compound  symmetry  case  functional  remark  result
MgH4C4O6  C2/c, monoclinic  (11-1) facet, MgH-terminated, with 2 O beneath  r2SCAN meta-GGA  -  energy of occupied surface states above the valence band maximum 0.45 eV; isotropic part of the surface stress tensor (positive for tension) -0.2 N/m
Y3BiO7  P-1, triclinic  (102) facet, terminated by 3 O, with 3 O and O beneath  r2SCAN meta-GGA  -  energy of occupied surface states above the valence band maximum 0.45 eV; empty surface state depth below EC 0.19 eV; isotropic part of the surface stress tensor (positive for tension) 2.3 N/m
Y2ScCrS6  P2_1/c, monoclinic  (111) facet, S-terminated, with 3 S beneath  r2SCAN meta-GGA  -  energy of occupied surface states above the valence band maximum 0.11 eV; isotropic part of the surface stress tensor (positive for tension) 0.8 N/m
Y3AgO6  P-1, triclinic  (001) facet, terminated by half a layer of Ag, with O beneath  r2SCAN meta-GGA  -  energy of occupied surface states above the valence band maximum 0.64 eV; isotropic part of the surface stress tensor (positive for tension) -0.3 N/m
RbNdW2O8  C2/c, monoclinic  (001) facet, O-terminated, with O and O beneath  r2SCAN meta-GGA  4f levels left out  energy of occupied surface states above the valence band maximum 0.40 eV; isotropic part of the surface stress tensor (positive for tension) 1.7 N/m
PrVO3  P2_1/c, monoclinic  (111) facet, terminated by 4 O, with O beneath  r2SCAN+U  4f levels left out  energy of occupied surface states above the valence band maximum 0.12 eV; isotropic part of the surface stress tensor (positive for tension) 1.2 N/m
LiClO4·3H2O  P6_3mc, hexagonal  (10-10) facet, terminated by 2 O, with ClOH2 beneath  r2SCAN+rVV10  -  energy of occupied surface states above the valence band maximum 0.26 eV; isotropic part of the surface stress tensor (positive for tension) 0.3 N/m
BaAg2O2  I4_1/amd, tetragonal  (001) facet, terminated by half a layer of Ag, with O beneath  r2SCAN meta-GGA  -  energy of occupied surface states above the valence band maximum 0.13 eV; empty surface state depth below EC 0.42 eV; isotropic part of the surface stress tensor (positive for tension) 0.0 N/m